[HSE06] La₄MgMo₂O₁₂ (P1̄, triclinic), temperature: 300 (remark: without scattering by spins): highest principal lattice thermal conductivity at 300 K from the Peierls–Boltzmann equation with the HSE06 hybrid functional = 2.05 W/mK, average isotopically pure lattice thermal conductivity at 300 K (BTE, HSE06) = 1.76 W/mK, lattice thermal conductivity κa at 300 K (Boltzmann transport, HSE06 hybrid functional) = 2.01 W/mK, lattice thermal conductivity along the b axis at 300 K from the Boltzmann transport equation with HSE06 = 1.94 W/mK, κL along c at 300 K (HSE06, phonon BTE) = 1.47 W/mK
[HSE06] Tb₂TeS₂ (Immm, orthorhombic): highest principal lattice thermal conductivity at 300 K from the Peierls–Boltzmann equation with the HSE06 hybrid functional = 4.45 W/mK
[HSE06] stannite Cu₂CdSiTe₄: highest principal lattice thermal conductivity at 300 K from the Peierls–Boltzmann equation with the HSE06 hybrid functional = 4.97 W/mK
[HSE06] ordered Cd₀.₈Zn₀.₂Te (I4̄, tetragonal), temperature: 300: highest principal lattice thermal conductivity at 300 K from the Peierls–Boltzmann equation with the HSE06 hybrid functional = 5.31 W/mK, average isotopically pure lattice thermal conductivity at 300 K (BTE, HSE06) = 5.24 W/mK, four-phonon contribution to the total scattering rate of heat-carrying phonons at 300 K (HSE06) = 18.2 %, phonon mean free path at which the normalized cumulative κL reaches 0.5 (BTE with HSE06, T = 300 K) = 209.7 nm, lattice thermal conductivity κa at 300 K (Boltzmann transport, HSE06 hybrid functional) = 5.31 W/mK, lattice thermal conductivity along the b axis at 300 K from the Boltzmann transport equation with HSE06 = 5.31 W/mK
[HSE06] BiRhS (P2₁3, cubic): highest principal lattice thermal conductivity at 300 K from the Peierls–Boltzmann equation with the HSE06 hybrid functional = 30.02 W/mK
[HSE06] chalcopyrite CdSiAs2 (I-42d), temperature: 300: highest principal lattice thermal conductivity at 300 K from the Peierls–Boltzmann equation with the HSE06 hybrid functional = 8.74 W/mK, average isotopically pure lattice thermal conductivity at 300 K (BTE, HSE06) = 8.56 W/mK, τ_4ph⁻¹/τ_tot⁻¹ for heat-carrying phonons at T = 300 K (HSE06, Boltzmann equation) = 13.0 %, phonon mean free path at which the normalized cumulative κL reaches 0.5 (BTE with HSE06, T = 300 K) = 272.2 nm, lattice thermal conductivity κa at 300 K (Boltzmann transport, HSE06 hybrid functional) = 8.74 W/mK, lattice thermal conductivity along the b axis at 300 K from the Boltzmann transport equation with HSE06 = 8.74 W/mK
[HSE06] CeTh₃O₈ (R3̄m, rhombohedral), temperature: 300: highest principal lattice thermal conductivity at 300 K from the Peierls–Boltzmann equation with the HSE06 hybrid functional = 9.39 W/mK, average isotopically pure lattice thermal conductivity at 300 K (BTE, HSE06) = 9.24 W/mK, τ_4ph⁻¹/τ_tot⁻¹ for heat-carrying phonons at T = 300 K (HSE06, Boltzmann equation) = 4.8 %, phonon mean free path at which the normalized cumulative κL reaches 0.5 (BTE with HSE06, T = 300 K) = 22.0 nm, lattice thermal conductivity κa at 300 K (Boltzmann transport, HSE06 hybrid functional) = 9.39 W/mK, lattice thermal conductivity along the b axis at 300 K from the Boltzmann transport equation with HSE06 = 9.39 W/mK